Computed values

N2PoTh2 [#139] / r2SCAN meta-GGA / quadrupole coupling size (N) 0.331 MHz / highest NQR line (N) 0.248 MHz / field gradient Vzz (Po) -1.36 ×10²¹ V/m² / field gradient's asymmetry (Po) 0.00